Computed values

Pb3HfZrTiO9 (P3m1)
functional: PBE+U
effective mass of electrons: 0.33 mₑ

Al<sub>4</sub>GaP<sub>5</sub> (Imm2, no. 44)
functional: PBE+D3(BJ)
remark: doubtful
effective mass of electrons: 0.33 mₑ

GaTeCl (Pnnm)
functional: r2SCAN+D3(BJ)
effective mass of electrons: 0.48 mₑ

O<sub>6</sub>PbSc<sub>2</sub>Sn (R3, no. 146)
functional: r²SCAN
effective mass of electrons: 0.77 mₑ